{"formula": "YMoO3", "sg": "Pnma", "xc": "r²SCAN+rVV10", "bulk modulus B0 [GPa]": 195}